Formula & Space group & Case & Functional & Remark & Engineering tensile strain at peak stress [%] \\
\hline
cubic cadmium(II) telluride & F$\bar{4}$3m & under uniaxial tension along [110], all other stress components relaxed & r²SCAN & not checked against measurements & 23.8 \\
Ru2Al3 & I4/mmm & Os2Al3-type structure, in tension along [100], other stresses relaxed & RPBE & not checked against measurements & 11.9 \\